Formula, Space group, Case, Method, Remark, Result, measured
L12 TaRh3, -, -, DFT (LDA), -, density of states within about 0.4 eV of the Fermi energy 0.635 states/eV per atom, -
Ga2AsSb, Pmn21, "(100) surface, 4.2 Å film", HISS, -, calculated band gap Eg 2.04 eV, "bulk GaAs0.5Sb0.5 (alloy, F-43m): band gap 0.81 eV"
AgHgF6, P-1, "neutral F vacancy (site 3 of 3), 32-atom cell", DFT-PBEsol, -, density of states within about 0.4 eV of the Fermi energy 0.224 states/eV per atom, -
intermetallic Nb6Mo5Cu, Immm, "(001) surface, d_slab = 13.5 Å", DFT-PBEsol, -, γ_surf 2.92 J/m2, -
barium lanthanum copper sulfide BaLaCuS3, P21/m, -, DFT-r2SCAN, doubtful, orientationally averaged effective hole mass (harmonic average) 1.644 m_e, -
NbWB, Cmcm, "(001) surface, 7.9 Å film", DFT-r2SCAN, -, calculated band gap Eg 0.00 eV, -
intermetallic VCo4Al5, P4/mmm, "(101) surface, d_slab = 11.0 Å", DFT-PBEsol, -, magnetic moment 0.17 μB/atom, -
AlB2-type MnB2, -, "Pd_{Mn}, substituted fraction x = 1/8", DFT-r2SCAN, not the ground state, density of states within about 0.4 eV of the Fermi energy 0.387 states/eV per atom; spin polarization around the Fermi energy 55.79 %; cell spin magnetic moment 21.1 μB; largest atomic spin magnetic moment 3.182 μB, -